A nanosheet of GeBiSbTe4 in R3m (layer number N = 1) was studied in PBEsol, where its calculated minimum vertical band gap equals 0.604 eV. In experiments on bulk GeBiSbTe4 (trigonal, R-3m), the band gap is 0.2 eV.